## a single W adatom on Ti(0001) under 3% of biaxial compression
DFT-PBEsol results
remark: functionals disagree on its spin; the clean slab's structure differs between functionals
d_min(adatom–Ti) at the lowest-energy adsorption site: 2.41 Å
h_ad at the global-minimum site (zero at the clean surface's outermost atom): 1.21 Å
abs(μ_spin) on the adatom (Hirshfeld, lowest site): 0.00 μ_B

## single Pd adatom on the adsorbate-free Ti-terminated TiN(111) face
rev-vdW-DF2 results
d_TS(ad–Ti), shortest, lowest-barrier hop: 2.46 Å
transition-state height above the clean surface's topmost atom, for the lowest-barrier hop: 1.93 Å
q_Bader at the saddle point of the easiest hop: -0.94 e
magnitude of the adatom's Hirshfeld spin moment at the transition state of the lowest-barrier hop: 0.09 μ_B